LDA gives Cu2Si (No. 63) a mean atomic volume of 11.6 Å^3/atom.